Calculations on SrCsI₃ in Cmcm with diffusion Monte Carlo on cohesion (with LDA's fixed nodes) yield a DMC cohesive energy of 3.35 eV/atom. With GGA-PBEsol, we obtain for TiFeLaSrSiN₃ in P4/nmm a ρ_calc of 5.72 g cm⁻³, a decomposition energy (negative if stable) of 15 meV atom⁻¹ and an electronic DOS g(EF) of 0.32 per eV per atom. Calculations on Mn₂LaP₄ in I4/mmm (j: 0.4, double counting: fixed, bands: pbesol, kelvin: 600) with PBEsol+DMFT at 600 K with J = 0.4 eV and a fixed double counting yield a proportion of states on the magnetic ions at the poorer edge of the DMFT band gap, defined as 0 if the gap is absent or set by a broad band of 0.00 %. With r²SCAN, we obtain for Fe5B2S in I4/mcm a maximum on-site magnetic moment of 2.63 μB, a spontaneous magnetization of 1.74 T, an unsigned degree of spin polarisation at EF of 55 % and a FM stabilisation energy against the most favourable competing order of 26 meV per magnetic atom.